First-principles data

r2SCAN run on melt-quenched amorphous InGaZnO4 (quench rate 270 K/ps), O atom (neighbours Zn at 1.93 Å (which has 4 O), Zn at 2.09 Å (4 O), In at 2.18 Å (4 O), In at 2.23 Å (6 O); 3.15 Å from the defect) at an O vacancy (charge 0; the missing O was bonded to 2 In and 1 Ga; nearest metals In at 1.7 Å, In at 1.8 Å, Ga at 2.4 Å, Ga at 3.5 Å and In at 3.7 Å) (remark: not checked against measurements; a learned potential made the glass; includes a lasting rearrangement of the glass; with the core hole its sign may differ) finished: initial-state O 1s binding-energy shift (relative to its element's mean in the defect-free film) = 0.20 eV, initial-state O 1s binding-energy shift (relative to the same atom without the defect) = 0.55 eV